HSE06-D3(BJ)//r2SCAN+rVV10 predicts that HfCl4 adsorbed on a full inhibitor layer of (dimethylamino)trimethylsilane (bound by SiMe3(NMe2) + H* → SiC3H9* + C2H7N; 3.4 per nm²), less one molecule per cell, on OH-terminated amorphous TiO2 (4.1 OH nm⁻²) (1.46 nm² cell) (remark: not checked against measurements; includes a rearrangement of the surface; one patch of a glass that a learned potential made) has an energy change on adsorption of the intact molecule (negative if bound) of -1.93 eV.
r2SCAN+rVV10 predicts that bis(ethylcyclopentadienyl)ruthenium adsorbed on a full inhibitor layer of butanal (bound by butanal → C4H7O* + ½ H2; 4.0 per nm²) on clean (110) surface of tungsten (1.48 nm² cell) (remark: not checked against measurements) has an energy change on adsorption of the intact molecule (negative if bound) of -0.68 eV.
HSE06-D3(BJ)//r2SCAN+rVV10 gives H2O adsorbed on a full inhibitor layer of (dimethylamino)trimethylsilane (bound by SiMe3(NMe2) + H* → SiC3H9* + C2H7N; 3.9 per nm²) on OH-terminated amorphous Ta2O5 (4.7 OH nm⁻²) (1.27 nm² cell) (remark: r2SCAN+rVV10 missed its lab check on layers' densities and losses; one patch of a glass that a learned potential made; the slab has a lower form) an energy change on adsorption of the intact molecule (negative if bound) of -0.66 eV.
r2SCAN+rVV10 predicts that TiCl4 adsorbed on a full inhibitor layer of aniline (bound by aniline → C6H6N* + ½ H2; 4.5 per nm²), less one molecule per cell, on bare TiN(100) slab (1.78 nm² cell) (remark: not checked against measurements) has an energy change on adsorption of the intact molecule (negative if bound) of -2.74 eV.
optB88-vdW//r2SCAN+rVV10 predicts that dimethylbis(methylcyclopentadienyl)hafnium adsorbed on a full inhibitor layer of acetic acid (bound by AcOH + OH* → C2H3O2* + H2O; 3.4 per nm²), less one molecule per cell, on OH-terminated amorphous SiO2 (4.1 OH nm⁻²) (1.45 nm² cell) (remark: not checked against measurements; one patch of a glass that a learned potential made; the slab has a lower form) has an energy change on adsorption of the intact molecule (negative if bound) of -1.03 eV.
optB88-vdW//r2SCAN+rVV10 gives HfI4 adsorbed on a full inhibitor layer of aniline (bound by aniline → C6H6N* + ½ H2; 1.9 per nm²) on clean (0001) surface of ruthenium (1.57 nm² cell) (remark: not checked against measurements) an energy change on adsorption of the intact molecule (negative if bound) of -1.80 eV.
rev-vdW-DF2//r2SCAN+rVV10 predicts that Mo(CO)6 adsorbed on a full inhibitor layer of isopropanol (bound by iPrOH → C3H7O* + ½ H2; 3.9 per nm²), less one molecule per cell, on clean (110) surface of molybdenum (1.54 nm² cell) (remark: not checked against measurements) has an energy change on adsorption of the intact molecule (negative if bound) of -0.38 eV.
r2SCAN+rVV10 gives dimethylbis(methylcyclopentadienyl)hafnium adsorbed on a full inhibitor layer of acetic acid (bound by AcOH + OH* → C2H3O2* + H2O; 6.7 per nm²) on OH-terminated amorphous HfO2 (6.7 OH nm⁻²) (1.19 nm² cell) (remark: not checked against measurements; one patch of a glass that a learned potential made) an energy change on adsorption of the intact molecule (negative if bound) of -0.84 eV.